When a Zn atom (bonded to 4 O; 3.63 Å from the defect) at interstitial H (charge -1; as a hydroxyl; nearest metals Zn at 2.4 Å, Ga at 2.4 Å, Zn at 2.5 Å, Zn at 2.6 Å and Ga at 2.6 Å) in In-Ga-Zn oxide (amorphous, 1:3:6 metal atomic ratio) is calculated with HSE06 on r²SCAN geometries (remark: such values missed their lab check; a learned potential made the glass; metals trap two of the electrons, and in HSE06 such forms are almost never as stable as charge +1; includes a lasting rearrangement of the glass), the C_Q(⁶⁷Zn) is -14.9 MHz. We ran r²SCAN on a Zn atom (bonded to 3 O; to 4 O without the defect; 3.34 Å from the defect) at an O vacancy (charge +2; the missing O was bonded to 4 Zn; nearest metals Zn at 2.0 Å, Zn at 2.4 Å, Zn at 2.8 Å, Zn at 2.8 Å and Zn at 3.1 Å) in amorphous In-Zn oxide (In:Zn = 1:2) (remark: such values missed their lab check; a learned potential made the glass; includes a lasting rearrangement of the glass) and found that its C_Q(⁶⁷Zn) is 54.6 MHz and its EFG tensor asymmetry is 0.27.